DFT results

## cyclo[C(CHCH)CCHCHCHCH]* + O* → cyclo[C(CHCH)CCCHCHCH]* + OH* on Mo(321)
rev-vdW-DF2 results
remark: not checked against measurements
reaction energy E_rxn, non-interacting separate adsorbates: -0.19 eV

## clean Ru(0001) surface, reaction HfCp(NMe2)3 → Hf(C5H5)(NMe2)2* + NMe2* (HfCp(NMe2)3 = (cyclopentadienyl)tris(dimethylamido)hafnium) at a full inhibitor layer of 1,2,4-triazole (bound by triazole → C2H3N3*; 3.8 per nm²), less one molecule per cell,, supercell area of 1.57 nm²
r2SCAN+rVV10 results
remark: not checked against measurements
adsorbed-product state energy with respect to the isolated reactants: -1.22 eV

## CH3CH2C(ads) → CH3CHC(ads) + H(ads) on the Rh(211) surface
r2SCAN+rVV10//rev-vdW-DF2 results
remark: not checked against measurements; the slab's lower magnetic state isn't used
reaction energy E_rxn, non-interacting separate adsorbates: -0.23 eV

## CH2NH2 dissociation into CH2 and NH2 on the Al-terminated (110) surface of γ-TiAl
r2SCAN+rVV10//rev-vdW-DF2 results
remark: not checked against measurements; the slab's lower magnetic state isn't used
reaction energy E_rxn, non-interacting separate adsorbates: -1.23 eV

## reaction CH3C(O)CHO* + O* → CH3C(O)CO* + OH* on the Cu(111) surface
optB88-vdW//rev-vdW-DF2 results
remark: not checked against measurements
reaction energy E_rxn, non-interacting separate adsorbates: 0.01 eV

## reaction SiHN(CH3)2* → N(CH3)2* + SiH* on Si/Ti-terminated C54-TiSi2(131) (axes a < b < c)
r2SCAN+rVV10//rev-vdW-DF2 results
remark: not checked against measurements
reaction energy E_rxn, non-interacting separate adsorbates: 0.25 eV

## bare α-quartz SiO2(0001), closed by siloxane bridges, reaction SiMe3(NMe2) → SiMe3* + NMe2* (dissociative adsorption), surface supercell of 1.44 nm²
RPBE//r2SCAN+rVV10 results
remark: not checked against measurements; may be largely strain
reaction energy relative to the separated reactants: 4.34 eV

## amorphous Si3N4 with 4.3 NH2 and 4.3 NH per nm², reaction N-H* + Si3H8 → N-SiH2(SiH3)* + SiH4, 1.16 nm² cell
rev-vdW-DF2//r2SCAN+rVV10 results
remark: not checked against measurements; its edge-sharing tetrahedra may be unusually reactive; one patch of a glass that a learned potential made; other bonds change too; the slab has a lower form
adsorbed-product state energy with respect to the isolated reactants: -1.00 eV
energy of the separated products relative to the separated reactants: -0.72 eV
product desorption energy: 0.28 eV